Computed values

1. PtSn2, (111) film, about 11 Å thick, with Ru for the outermost Sn: GGA-PBE magnetic moment 0.19 μB per atom
2. rhombohedral PtTe (R-3m, #166), 2D sheet, 2L: LDA work function 4.76 eV
3. Ta2O2F3 (C2/c): r²SCAN (remark: doubtful) density of states within about 0.4 eV of the Fermi level 0.372 states/eV per atom
4. monoclinic AuCu3Sn4 (010) (C2/m, #12), 10.5 Å slab: PET-OMat-S (machine-learned potential) surface energy 0.74 J/m²
5. orthorhombic CoRuNi3Si10 (Imm2, #44): LDA volume 13.0 Å³ per atom
6. GaAlO3 (R3c), Si substituting for Al, 1 in 8: PET-MAD-S 1.6 (machine-learned potential) substitution energy 2.06 eV
7. hexagonal WSeTe (P63mc, #186), vanadium substitutional on tungsten, doped at 1 in 8, biaxially strained by -1.5% in the (0001) plane: r2SCAN+rVV10 (remark: doubtful: the moment doesn't fit the electron count, so bands are partly filled on this k-mesh) net spin moment of the cell 0.643 μB, largest spin moment on one atom 0.441 μB
8. monoclinic MnReGe2 (P21, #4): GGA-PBEsol formation energy -0.06 eV per atom
9. monoclinic cadmium metastannate (CdSnO3) (C2/m, #12), (001) surface, 7.2 Å slab: GGA-PBEsol (remark: doubtful: it includes the strain energy of another functional's geometry) surface energy 0.95 J/m²
10. zircon-type scandium orthoarsenate (110) (I41/amd, #141), 4.8 Å slab: GGA-PBE surface energy 0.66 J/m²
11. rock salt muriate of potash (001) (Fm-3m, #225), 9.4 Å slab: GGA-PBE (remark: doubtful: it includes the strain energy of another functional's geometry) surface energy 0.10 J/m²; vs observed: surface energy 0.11 J/m² ((001) face, extrapolated to 0 K, cleavage or contact angle)
12. Ca3Hg2, (100)-oriented film, ca. 8 Å thick, outermost mercury exchanged for magnesium: GGA-PBE (remark: doubtful) density of states within about 0.2 eV of the Fermi level 0.741 states/eV per atom
13. KNa2AuO2 (Pnnm), (001) surface, 5.9 Å film: HSE06@PBE calculated band gap 2.29 eV
14. trigonal Sn3Se2Te (P-3m1, #164), bromine substitutional on tellurium, 1 in every 4 substituted: GGA-PBE calculated gap between filled and empty levels 0.000 eV
15. Mg2SnZn3S3Se3 (P31m), (10-10) surface, 18.1 Å film: r²SCAN (remark: doubtful: it includes the strain energy of another functional's geometry) surface energy 0.27 J/m²
16. trigonal Zn2SSe (11-20) (P3m1, #156), 7.8 Å slab: revTPSS (remark: doubtful: it includes the strain energy of another functional's geometry) surface energy 0.30 J/m²